DFT results

| compound | symmetry | case | theory | remark | density of states within about 0.4 eV of the Fermi level [states/eV per atom] |
|---|---|---|---|---|---|
| Al2NbTi4C3 | R3m | - | r2SCAN meta-GGA | - | 0.325 |
| In2GaP2Bi | P3m1 | Ge_Bi defect, 1 in 4 | r2SCAN meta-GGA | - | 0.103 |
| ZnCuS2 | P3m1 | under +2% of biaxial strain in the (0001) plane | DFT (PBEsol) | - | 0.510 |
| Nb3W | Pmmm | under -0.8% of biaxial strain in the (100) plane ({110} on the underlying cubic axes) | WC | - | 0.974 |
| RuFe | P4/mmm | - | revPBE | - | 1.386 |
| Hf2ZrTaSe8 | P2/m | Sn substituting for Hf (site 2 of 2), 1 in 4 | PBE+D3(BJ) | - | 0.279 |
| CrMo3N4 | P-6m2 | - | DFT (PBE) | - | 0.548 |
| W4TaY | F-43m | - | DFT (PBE) | - | 0.477 |
| AlGa4As2Sb3 | R3m | Va_Sb^0 defect (next to 1 Al and 3 Ga), 30-atom cell | r2SCAN meta-GGA | - | 0.134 |
| ordered Zr0.75Ti0.25C | Pm-3m | - | AM05 | - | 0.168 |
| ZrSe | P6_3/mmc | Hf_Zr defect, 1 in 18 | DFT (PBE) | - | 0.413 |
| CoP3 skutterudite | - | - | DFT-LDA | doubtful | 0.052 |
| Ti4WC5 | R-3m | N_C defect (site 3 of 3), 20% N | DFT (PBE) | - | 0.313 |
| ordered NiSi0.25Ge0.75 | Pm | Al_Ge defect (site 3 of 3), 16.7% Al | rev-vdW-DF2 | - | 0.302 |
| Ru3LuC | Cmmm | under +2.4% of biaxial strain in the (110) plane (on the ordered crystal's own axes) | r2SCAN meta-GGA | - | 0.724 |
| ordered Hf0.6Zr0.4N | R-3m | Va_Hf^0 defect (site 1 of 2), 40-atom cell | r2SCAN meta-GGA | - | 0.273 |